DFT results

LDA predicts that LiScI4 [C2/m] has a volume of 31 Å³/atom. PBEsol gives CaFeCoC2 [I-4m2] a volume of 11 Å³/atom. r2SCAN gives Cu3Al4 [R3m] a volume of 14 Å³/atom. HSE06 gives CsAgS3 [C2/c] a volume of 31 Å³/atom.